[r2SCAN+rVV10] substrate-free HfO2 film 8 cation layers thick, cut parallel to the (011) plane of the monoclinic P21/c crystal, F substituted for O at 2 F per O, 3 O replaced per 37 Å² on each face (remark: not checked against measurements): mean bond length of F bound to 1 cation (at the surface) = 1.87 Å, mean Bader charge of F bound to 1 cation (at the surface) = -0.64 e, mean bond length of F bound to 2 cations (at the surface) = 2.11 Å, mean Bader charge of F bound to 2 cations (at the surface) = -0.73 e, mean bond length of F bound to 3 cations (at the surface) = 2.20 Å, mean Bader charge of F bound to 3 cations (at the surface) = -0.77 e
[HSE06] rutile (O2Ti), vanadium atom occupying a titanium lattice site (remark: a charge may not be stable; this method missed its lab check on levels): zero phonon line (electron capture at charge +1) = 1.74 eV, relaxation energy (electron capture at charge +1) = 1.37 eV, mean phonon energy (electron capture at charge +1) = 79 meV, lower bound on the Huang Rhys factor (electron capture at charge +1) = 17.4, classical barrier to nonradiative capture (electron capture at charge +1) = 0.03 eV